Calculated properties

Q: What does r²SCAN+rVV10 give for AlKP2Rb2 (Ibam)?
A: The ratio of bulk modulus to shear modulus is 1.61, the longitudinal acoustic velocity is 3.79 km/s, the shear sound velocity is 2.21 km/s, the mean sound speed is 2.45 km/s, the Debye temperature θD is 236 K and the minimum phonon thermal conductivity is 0.48 W m-1 K-1.

Q: What does r²SCAN+U give for Fe2MgO5 (Cmcm)?
A: The ratio of bulk modulus to shear modulus is 2.06, the longitudinal acoustic velocity is 7.41 km/s, the shear sound velocity is 4.02 km/s, the mean sound speed is 4.49 km/s, the Debye temperature θD is 601 K and the minimum phonon thermal conductivity is 1.7 W m-1 K-1.

Task: estimate the r²SCAN result for La3Ni4Si2 (C2/m) (remark: metallic, and in good metals electrons carry most of the heat).
Answer: ratio of bulk modulus to shear modulus 3.02, longitudinal acoustic velocity 4.20 km/s, shear sound velocity 2.01 km/s, mean sound speed 2.27 km/s, Debye temperature θD 250 K and minimum phonon thermal conductivity 0.63 W m-1 K-1

Task: estimate the r²SCAN result for GaLa2Rh3 (R-3m) (remark: metallic, and in good metals electrons carry most of the heat).
Answer: ratio of bulk modulus to shear modulus 2.92, longitudinal acoustic velocity 4.29 km/s, shear sound velocity 2.08 km/s, mean sound speed 2.34 km/s, Debye temperature θD 261 K and minimum phonon thermal conductivity 0.66 W m-1 K-1

Q: What does r²SCAN give for Ca2CuNSe (P4/mmm)?
A: The ratio of bulk modulus to shear modulus is 1.68, the longitudinal acoustic velocity is 5.81 km/s, the shear sound velocity is 3.34 km/s, the mean sound speed is 3.71 km/s, the Debye temperature θD is 420 K and the minimum phonon thermal conductivity is 1.0 W m-1 K-1.

Task: estimate the r²SCAN+rVV10 result for C12H8Cl2FeO4S8 (P-1).
Answer: ratio of bulk modulus to shear modulus 2.24, longitudinal acoustic velocity 3.57 km/s, shear sound velocity 1.89 km/s, mean sound speed 2.11 km/s, Debye temperature θD 261 K and minimum phonon thermal conductivity 0.71 W m-1 K-1

Task: estimate the r²SCAN result for FeSbTe (P2_1/c).
Answer: ratio of bulk modulus to shear modulus 1.14, longitudinal acoustic velocity 4.45 km/s, shear sound velocity 2.83 km/s, mean sound speed 3.11 km/s, Debye temperature θD 334 K and minimum phonon thermal conductivity 0.73 W m-1 K-1

Task: estimate the r²SCAN result for BaSr2 (Immm) (remark: metallic, and in good metals electrons carry most of the heat).
Answer: ratio of bulk modulus to shear modulus 1.90, longitudinal acoustic velocity 2.47 km/s, shear sound velocity 1.37 km/s, mean sound speed 1.53 km/s, Debye temperature θD 116 K and minimum phonon thermal conductivity 0.19 W m-1 K-1

Task: estimate the r²SCAN result for ScSi2Y (Amm2) (remark: metallic, and in good metals electrons carry most of the heat).
Answer: ratio of bulk modulus to shear modulus 1.40, longitudinal acoustic velocity 6.98 km/s, shear sound velocity 4.22 km/s, mean sound speed 4.67 km/s, Debye temperature θD 512 K and minimum phonon thermal conductivity 1.2 W m-1 K-1

Q: What does r²SCAN give for Cu3S3Sr (P6_3/m) (remark: metallic, and in good metals electrons carry most of the heat)?
A: The ratio of bulk modulus to shear modulus is 3.83, the longitudinal acoustic velocity is 3.78 km/s, the shear sound velocity is 1.66 km/s, the mean sound speed is 1.88 km/s, the Debye temperature θD is 202 K and the minimum phonon thermal conductivity is 0.52 W m-1 K-1.

Task: estimate the r²SCAN result for YSn3S6 (P21/m) (remark: metallic, and in good metals electrons carry most of the heat).
Answer: ratio of bulk modulus to shear modulus 2.28, longitudinal acoustic velocity 3.52 km/s, shear sound velocity 1.85 km/s, mean sound speed 2.07 km/s, Debye temperature θD 213 K and minimum phonon thermal conductivity 0.48 W m-1 K-1

Task: estimate the r²SCAN+U result for BiMnNbO5 (P-1).
Answer: ratio of bulk modulus to shear modulus 1.84, longitudinal acoustic velocity 3.77 km/s, shear sound velocity 2.12 km/s, mean sound speed 2.36 km/s, Debye temperature θD 283 K and minimum phonon thermal conductivity 0.72 W m-1 K-1

Task: estimate the r²SCAN result for BaCa2Sr (F-43m) (remark: metallic, and in good metals electrons carry most of the heat).
Answer: ratio of bulk modulus to shear modulus 1.53, longitudinal acoustic velocity 3.15 km/s, shear sound velocity 1.86 km/s, mean sound speed 2.06 km/s, Debye temperature θD 166 K and minimum phonon thermal conductivity 0.28 W m-1 K-1

Q: What does r²SCAN give for CoRuSi2Y2 (P-4m2) (remark: metallic, and in good metals electrons carry most of the heat)?
A: The ratio of bulk modulus to shear modulus is 1.57, the longitudinal acoustic velocity is 5.79 km/s, the shear sound velocity is 3.40 km/s, the mean sound speed is 3.77 km/s, the Debye temperature θD is 426 K and the minimum phonon thermal conductivity is 1.0 W m-1 K-1.

Q: What does r²SCAN give for CoRu4Zr5 (P4/mmm) (remark: metallic, and in good metals electrons carry most of the heat)?
A: The ratio of bulk modulus to shear modulus is 2.15, the longitudinal acoustic velocity is 5.69 km/s, the shear sound velocity is 3.05 km/s, the mean sound speed is 3.41 km/s, the Debye temperature θD is 393 K and the minimum phonon thermal conductivity is 0.99 W m-1 K-1.

Task: estimate the r²SCAN+U result for CoO12P3TiZn (R3c).
Answer: ratio of bulk modulus to shear modulus 2.81, longitudinal acoustic velocity 7.83 km/s, shear sound velocity 3.85 km/s, mean sound speed 4.32 km/s, Debye temperature θD 563 K and minimum phonon thermal conductivity 1.7 W m-1 K-1